Compound, Symmetry, Theory, Result
Sr2AsCl, I4_1/amd, r²SCAN, net magnetic moment μ 0.00 μ_B/atom
KUO2(BO3), P1, r²SCAN+rVV10, static dielectric constant 8.6
Hg9O, R-3m, r²SCAN+rVV10, volume per atom 23.7 Å^3/atom
SnSiO4, I4_1/amd, HSE, theoretical smallest direct gap 4.25 eV
BaMgH2F2, Cmc2_1, r²SCAN+rVV10, heat of formation -2.28 eV atom⁻¹
LiZnI5, P1, HSE, theoretical smallest direct gap 2.60 eV
NH3OF4, R3, r²SCAN+D4, volume per atom 13.1 Å^3/atom
ThOsSi, P4/nmm, r²SCAN, volume per atom 20.8 Å^3/atom